Ge6SeS5 (Cm); rVV10 (remark: doubtful: it relaxed to a cell whose proportions differ from the given one's by over 8%); mean electron mass 0.31 electron masses
monoclinic CdAg2SiSe3Te (Cm, no. 8), (100) plane strained biaxially by +3%, remaining dimensions unchanged; LDA (remark: doubtful: the result may owe much to the strain of another method's geometry); calculated band gap 0.00 eV
trigonal Al2Mo3V3C4 (P-3m1, no. 164); HSE; energy of formation -0.34 eV per atom
trigonal Al4NP2Sb (P3m1, no. 156); LDA; density of states within about 0.2 eV of the Fermi level 0.108 states/eV per atom
hexagonal InCu2Au3 (P-6m2, no. 187); r²SCAN; calculated band gap 0.00 eV
orthorhombic CuBaAs2 (Cmcm, no. 63); HSE; density of states within about 0.2 eV of the Fermi level 0.219 states/eV per atom
orthorhombic NbRb2Cl3F (Immm, no. 71); MACE-MPA-0 (machine-learned potential); volume 27.2 Å³ per atom
rock-salt scandium monoselenide (Fm-3m, no. 225); HSE; calculated band gap 0.00 eV